Computed values

V<sub>3</sub>Cr<sub>4</sub> [R3m, rhombohedral], Ta-for-vanadium substitution (site 1 of 3), 1 out of 12 by DFT (r2SCAN) -> lattice parameter a 4.087 Å, c lattice constant 17.73 Å, ⟨d⟩ from the doped site to its 14 NNs 2.713 Å, atomic volume change ΔΩ/Ω<sub>0</sub> 1.601 %
MgZr<sub>9</sub>In<sub>2</sub> [P4/mmm, tetragonal], Al-for-Mg substitution, 1 out of 4 by DFT (PBEsol) -> density of states within about 0.4 eV of the Fermi energy 0.914 states/eV per atom